Calculations on CoPd2Te2 (Ibam, No. 72) with r²SCAN+rVV10 yield a magnetization M of 0.00 μB per atom.